Simulation summary

Compound; Symmetry; System; Theory; Calculated Eg [eV]
GeZrO4; P-4m2; on the lattice of HfZrO4; GW (G₀W₀@PBE); 0.69
ordered PtNiGe0.5Si1.5; Pm; -; PBE+rVV10L; 0.00